Computed values

clean Cu(111), reaction Ru(tmm)(CO)3 → Ru(CO)3* + tmm* (Ru(tmm)(CO)3 = tricarbonyl(trimethylenemethane)ruthenium) at a full inhibitor layer of 2,2,6,6-tetramethyl-3,5-heptanedione (enol) (bound by Hthd → C11H19O2* + ½ H2; 1.3 per nm²), supercell area 1.48 nm², p_gas = 10 Pa; transition-state theory on rev-vdW-DF2//r²SCAN+rVV10 (remark: not checked against measurements; a higher saddle may lie on the way; from a constrained structure, not a true saddle; the inhibitors move aside, over an unknown barrier; the top may be a constrained point on the way into the layer; with estimated vibrations); Arrhenius activation energy of the reaction from the adsorbed state (250 °C) 0.53 eV; log10 of the rate constant of the reaction from the adsorbed state in s⁻¹ (250 °C) 7.9; log10 of the reverse rate constant in s⁻¹ (250 °C) 2.1; log10 of the forward rate per site in s⁻¹, ignoring the reverse reaction (250 °C) -4.9
a-HfO2 with a surface OH coverage of 6.7 per nm², reaction [C6H6N]* + Hf(OiPr)4 → OiPr* + [C6H6N]Hf(OiPr)3 (Hf(OiPr)4 = tetraisopropoxohafnium) at a full inhibitor layer of aniline (bound by aniline + OH* → C6H6N* + H2O; 4.2 per nm²), less one molecule per cell,, supercell area 1.19 nm², p_gas = 10 Pa; transition-state theory on r²SCAN+rVV10 (remark: not checked against measurements; crowded by its periodic images; from a constrained structure, not a true saddle; one patch of a glass that a learned potential made; with estimated vibrations); Arrhenius activation energy of the reaction from the adsorbed state (250 °C) 0.55 eV; log10 of the prefactor of the reaction from the adsorbed state in s⁻¹ (250 °C) 9.1; log10 of the rate constant of the reaction from the adsorbed state in s⁻¹ (250 °C) 3.8
clean W(110), reaction [C8H17S]* + HfCp(NMe2)3 → NMe2* + [C8H17S]Hf(C5H5)(NMe2)2 (HfCp(NMe2)3 = (cyclopentadienyl)tris(dimethylamido)hafnium) at a full inhibitor layer of 1-octanethiol (bound by OctSH → C8H17S* + ½ H2; 6.1 per nm²), supercell area 1.48 nm², p_gas = 10 Pa; transition-state theory on optB88-vdW//r²SCAN+rVV10 (remark: not checked against measurements; an inhibitor lifts off the surface, over an unknown barrier; from a constrained structure, not a true saddle; with estimated vibrations); Arrhenius activation energy of the reaction from the adsorbed state (250 °C) 10.80 eV; log10 of the rate constant of the reaction from the adsorbed state in s⁻¹ (250 °C) -95.9; log10 of the reaction probability per collision (250 °C) -109.4
clean Ru(0001), reaction RuO4 → RuO3* + O* at a full inhibitor layer of butanoic acid (bound by nPrCOOH → C4H7O2* + ½ H2; 6.3 per nm²), less one molecule per cell,, supercell area 1.57 nm², p_gas = 10 Pa; transition-state theory on rev-vdW-DF2//r²SCAN+rVV10 (remark: not checked against measurements; from a constrained structure, not a true saddle; the adsorbed precursor is ionized, so this holds only at about one per cell; the inhibitors move aside, over an unknown barrier; the rate leaves out the wait in a deeper state, so may be far too fast; the top may be a constrained point on the way into the layer; with estimated vibrations); Arrhenius activation energy of the reaction from the adsorbed state (250 °C) 0.87 eV; log10 of the rate constant of the reaction from the adsorbed state in s⁻¹ (250 °C) 3.7
clean TiN(100) surface, reaction [C6H6N]* + ZnEt2 → Et* + [C6H6N]ZnEt (ZnEt2 = diethylzinc) at a full inhibitor layer of aniline (bound by aniline → C6H6N* + ½ H2; 4.5 per nm²), supercell area 1.78 nm², p_gas = 10 Pa; transition-state theory on optB88-vdW//r²SCAN+rVV10 (remark: not checked against measurements; from a constrained structure, not a true saddle; with estimated vibrations); Arrhenius activation energy of the reaction from the adsorbed state (250 °C) 2.17 eV; log10 of the rate constant of the reaction from the adsorbed state in s⁻¹ (250 °C) -7.6; log10 of the reverse rate constant in s⁻¹ (250 °C) 12.6; log10 of the reaction probability per collision (250 °C) -20.3
a-SiO2/O-MoH(C5H5)2* with 4.1 OH nm⁻², formed via O-H* + MoCp2H2 → O-MoH(C5H5)2* + H2, reaction MoH(C5H5)2* + H2 → MoH2(C5H5)2* + H* (with that H on an atom that held the fragment, and then MoC10H12 leaves to the gas), supercell area 1.45 nm², p_gas = 10 Pa; transition-state theory on r²SCAN+rVV10 (remark: not checked against measurements; an approximate top, which may be no true saddle; one patch of a glass that a learned potential made; the precursor's own reaction is doubtful; the slab has a lower form); Arrhenius activation energy of the reaction from the adsorbed state (250 °C) 1.22 eV; log10 of the prefactor of the reaction from the adsorbed state in s⁻¹ (250 °C) 11.6; log10 of the rate constant of the reaction from the adsorbed state in s⁻¹ (250 °C) -0.1; log10 of the reverse rate constant in s⁻¹ (250 °C) 1.2; log10 of the reaction probability per collision (250 °C) -12.8
bare amorphous Al2O3, reaction [C6H6N]* + Ru(tmm)(CO)3 → [C6H6N]Ru(tmm)(CO)2* + CO (Ru(tmm)(CO)3 = tricarbonyl(trimethylenemethane)ruthenium) at a full inhibitor layer of aniline (bound by aniline → C6H6N* + H*; 2.7 per nm²), 1.11 nm² cell, gas at 10 Pa; transition-state theory on rev-vdW-DF2//r²SCAN+rVV10 (remark: not checked against measurements; an unconfirmed saddle; one patch of a glass that a learned potential made; with estimated vibrations); Arrhenius activation energy of the reaction from the adsorbed state (250 °C) 2.17 eV; log10 of the rate constant of the reaction from the adsorbed state in s⁻¹ (250 °C) -6.7; log10 of the reverse rate constant in s⁻¹ (250 °C) 7.9; log10 of the reaction probability per collision (250 °C) -17.0